Calculated properties

clean Si(001)-(2×1) surface, ε_xx = ε_yy = −3.0%, reaction GeH4(g) → GeH3* + H* (dissociative adsorption) at the two atoms of one dimer (bare Si and bare Si), 2.22 nm² slab cell; r2SCAN+rVV10; ZPE correction to the activation barrier, relative to the adsorbed state -0.02 eV; ZPE contribution to the saddle-point energy relative to the separated reactants 0.00 eV; ΔE_ZPE of adsorption, prior to reaction 0.03 eV; ΔZPE of reaction (separated reactants → product) 0.06 eV
a-SiO2 with 4.1 OH/nm², reaction O-H* + SiMe3(NEt2) → O-SiMe2(NEt2)* + CH4 (first ligand exchange), 1.45 nm² slab cell; r2SCAN+rVV10 (remark: one patch of a glass that a learned potential made); ZPE correction to the activation barrier, relative to the adsorbed state -0.12 eV; ZPE contribution to the saddle-point energy relative to the separated reactants -0.09 eV; ΔE_ZPE of adsorption, prior to reaction 0.03 eV; zero-point correction to ΔE_rxn, from the separated reactants to the separated products -0.04 eV